Simulation summary

Q: What does rev-vdW-DF2 give for the reaction W((CH3)3CN)2(N(CH3)2)2* + H* → W((CH3)3CN)2(N(CH3)2)* + HN(CH3)2* on W(110)?
A: The W-N distance in the transition state (breaking bond) is 3.23 Å, the N-H distance in the transition state (forming bond) is 1.33 Å, the magnitude of the transition state's imaginary frequency (rigid slab) is 1085 cm-1, the net Bader charge on the adsorbate in the transition state is -1.20 e and the zero-point correction to the forward barrier is -0.04 eV.